1. ordered In₀.₅Ga₀.₅P₀.₂₅Sb₀.₇₅ in P3m1, No. 156, neutral indium-on-gallium antisite defect (next to 1 P and 3 Sb), 32-atom supercell, elemental reference states: HSE (remark: doubtful: it includes the strain energy of another functional's geometry) E_form 0.2 eV
2. NiPt₃Ca₂Ge₄ in P4̄m2, No. 115: HSEsol N(E) within ~0.4 eV of E_F 0.373 states/eV per atom
3. HfZrSe3Te in C2/m, sheet, 1 layer: PET-OMat-S+D3(BJ) (machine-learned potential) heat of formation -1.1 eV atom⁻¹
4. TaRu3 in R-3m, (0001) surface, 15.4 Å film: GGA-PBEsol N(E) within ~0.2 eV of E_F 0.999 states/eV per atom